{"formula": "In2AlSb3(010) surface", "sg": "Imm2, No. 44", "case": "film thickness 20.3 Å", "xc": "PET-OMat-S (machine-learned potential)", "γ_surf [J m-2]": 0.4}
{"formula": "LaPt2PdSi2", "sg": "P-3m1", "case": "(11-20) surface, 10.5 Å film", "xc": "SG4", "remark": "doubtful: it includes the strain energy of another functional's geometry", "γ_surf [J m-2]": 1.6}